At the DFT (r2SCAN) level, BaSr3Mn4O12 in R-3m shows a lowest optical vibration at Γ of 95 cm⁻¹.
At the DFT (r2SCAN) level, the (001) surface of Zr5Si4O2S4 in I4mm shows a surface energy of 0.4 J/m².